Simulation summary

Within r²SCAN, hydrogen interstitial (H_i) in a-In-Hf-Zn-O with In:Hf:Zn = 3:1:2 (defect charge +1, hydroxyl bridging Zn and Hf via its O, with bonds of 1.96 and 2.12 Å respectively, H to next O 1.76 Å) (remark: a learned potential made the glass; this method's wavenumbers just missed their lab check) is found to have a harmonic vibrational frequency of the O-H stretch of 3290 cm-1, a R_O-H of 0.986 Å and a QTAIM charge of H of 0.61 e.

Within rev-vdW-DF2, the band of the scissor of SiH2 bonded to two O (one mode per cell) at the reacting site after the step O-SiH2(NHtBu)* + H2O → O-SiH2(OH)* + tBuNH2 (earlier: SiH2(NHtBu)2 binds at O-H and loses NHtBu as tBuNH2) on amorphous InGaZnO4 surface with 6.9 OH groups per nm² (1.2 nm² supercell) (remark: not checked against measurements; one small patch, and a learned potential made the glass; the product may have lower forms) is found to have a per-cell infrared absorption intensity for light polarized normal to the surface of 6.6 km/mol.